crystal  space group  method  calculated direct band gap [eV]
TlPdF6  C2/c  r2SCAN+rVV10  0.94
CuInVO5  P21/c  r2SCAN+U  2.05